Relaxed structures from a DFT study of the reaction Ru(cyclo[CH2CHCHCHCHCH])* → Ru* + cyclo[CH2CHCHCHCHCH]* on Ru(10-15) precovered with 11.8 O per nm²

They can include metastable forms and reference structures, such as a clean host or a free molecule. Learned potentials proposed many of the starting structures, and made any amorphous part.

A slab (O16Ru80), relaxed in rev-vdW-DF2 with the first 40 atoms held:
96
Lattice="12.5651 0 0 -1.1695 10.7792 0 0 0 25" pbc="T T F"
Ru 6.883 0.747 6
Ru 6.591 3.442 6
Ru 6.299 6.136 6
Ru 6.006 8.831 6
Ru 0.308 0.034 6.134
Ru 0.016 2.728 6.134
Ru -0.276 5.423 6.134
Ru -0.569 8.118 6.134
Ru 4.544 1.856 6.803
Ru 4.252 4.551 6.803
Ru 3.96 7.246 6.803
Ru 3.667 9.941 6.803
Ru 10.535 1.143 6.937
Ru 10.242 3.838 6.937
Ru 9.95 6.533 6.937
Ru 9.657 9.227 6.937
Ru 2.498 0.271 7.607
Ru 2.205 2.966 7.607
Ru 1.913 5.661 7.607
Ru 1.621 8.355 7.607
Ru 8.196 2.252 7.741
Ru 7.903 4.947 7.741
Ru 7.611 7.642 7.741
Ru 7.318 10.337 7.741
Ru 0.159 1.381 8.411
Ru -0.134 4.075 8.411
Ru -0.426 6.77 8.411
Ru -0.718 9.465 8.411
Ru 6.149 0.667 8.544
Ru 5.857 3.362 8.544
Ru 5.564 6.057 8.544
Ru 5.272 8.752 8.544
Ru 10.385 2.49 9.214
Ru 10.092 5.185 9.214
Ru 9.8 7.88 9.214
Ru 9.508 10.574 9.214
Ru 3.81 1.777 9.348
Ru 3.518 4.471 9.348
Ru 3.225 7.166 9.348
Ru 2.933 9.861 9.348
Ru 8.34 0.921 9.975
Ru 8.057 3.6 9.978
Ru 7.773 6.286 9.992
Ru 7.472 8.992 10.015
Ru 1.745 0.183 10.108
Ru 1.158 5.569 10.102
Ru 0.862 8.279 10.098
Ru 1.466 2.892 10.157
Ru 5.994 2.011 10.824
Ru 5.696 4.7 10.825
Ru 5.385 7.414 10.804
Ru 5.104 10.084 10.803
Ru 11.959 1.295 10.919
Ru 11.671 3.982 10.894
Ru 11.415 6.684 10.949
Ru 11.065 9.397 10.954
Ru 3.564 3.111 11.557
Ru 3.09 8.517 11.633
Ru 3.975 0.43 11.659
Ru 3.405 5.808 11.65
Ru 9.089 7.841 11.706
Ru 8.812 10.452 11.707
Ru 9.676 2.442 11.798
Ru 9.376 5.089 11.808
Ru 1.57 1.531 12.396
Ru 1.259 4.205 12.445
Ru 0.998 6.937 12.376
Ru 0.662 9.556 12.409
Ru 7.543 0.779 12.553
Ru 6.93 6.245 12.551
Ru 6.829 8.918 12.641
Ru 7.231 3.51 12.654
O 9.441 0.948 13.143
O 8.787 6.492 13.139
Ru 11.887 2.692 13.167
O 2.833 0.312 13.297
O 9.098 3.709 13.262
Ru 11.641 5.407 13.252
O 2.294 5.664 13.301
Ru 4.782 7.29 13.325
Ru 11.266 7.946 13.285
O 1.979 8.378 13.316
Ru 4.486 10.074 13.325
Ru 10.922 10.573 13.314
Ru 5.449 1.809 13.465
O 3.991 3.153 13.508
Ru 5.121 4.785 13.469
O 0.423 1.303 14.074
O 0.254 4.098 14.213
O 7.385 8.989 14.259
O 6.706 0.671 14.407
O 6.338 3.409 14.438
O 6.095 6.168 14.414
O 10.31 9.273 14.416
O 4.425 8.661 14.579
O 11.268 6.596 14.655
